Computed values

Formula	Symmetry	System	Functional	Remark	Result
C2Sc4SeSn	P-6m2, No. 187	-	DFT-r2SCAN	-	density of electronic states g(E) within roughly 0.4 eV on either side of the Fermi level 0.220 states/eV per atom
GaPtZr4	I422, No. 97	point defect Hf_Zr, substitution level 1/16	DFT-r2SCAN	-	density of electronic states g(E) within roughly 0.4 eV on either side of the Fermi level 0.992 states/eV per atom
Al5GaSb6	Pmm2, No. 25	neutral point defect Ga_Sb (site 1 of 4), supercell of 48 atoms	DFT (LDA)	-	maximum local spin moment 0.000 Bohr magnetons
nickel cyanamide (NiCN2)	Cmcm, No. 63	-	B3LYP	-	theoretical largest gap near EF 3.190 eV; theoretical energy separation between the highest filled and lowest empty states 3.190 eV; maximum local spin moment 1.552 Bohr magnetons
AsPdRh (10-10)	P-62m, No. 189	d_slab = 16.7 Å	DFT-HSE06	-	work function φ 4.68 eV
Ge5Ta8	R-3m, No. 166	point defect Sn_Ge (12-fold site), substitution level 1/10	PET-OMAD-S (machine-learned potential)	-	energy of substitution 1.31 eV
CGa2Mn2Sc2 (100)	C2/m, No. 12	d_slab = 4.3 Å	DFT-r2SCAN	-	average distance from each atom to its closest neighbor 2.255 Å; film thickness measured between the outermost atomic centers 3.747 Å; shortest nearest-neighbor distance 2.001 Å
YAlGeO5	Pbam	-	DFT-r2SCAN	-	ΔHf -3.02 eV atom⁻¹
AsBa2GeN	P21/m, No. 11	neutral point defect V_Ba (3-fold site), 40-atom supercell, referenced to the pure elements	DFT-PBEsol	-	formation enthalpy 3.57 eV
Ag3Au2Zn6 (100)	C2/m, No. 12	d_slab = 12.5 Å	SevenNet-l3i5 (machine-learned potential)	-	surface energy per unit area 0.61 J/m^2
Ba3SrO8	Immm	-	SOGGA	-	conduction-band effective mass 0.60 mₑ
In2Ga2P3As	Fmm2	Sn substituting for Ga, 1 in 8	MACE-MPA-0+D3(BJ) (machine-learned potential)	-	energy of substitution 0.90 eV
AuCdKS2	P2/c, No. 13	-	HISS	-	theoretical band-gap energy 3.35 eV
Cu3Ni2Y2 (100)	C2/m, No. 12	d_slab = 4.4 Å	DFT-HSE06	doubtful: it includes the strain energy of another functional's geometry	surface energy per unit area 1.04 J/m^2
Cd2HgTe3 (010)	Cc, No. 9	d_slab = 13.8 Å	HISS	-	VBM depth below vacuum 5.87 eV
Al5RhRu4 (101)	P4/mmm, No. 123	d_slab = 8.7 Å	DFT (LDA)	doubtful: it includes the strain energy of another functional's geometry	surface energy per unit area 2.96 J/m^2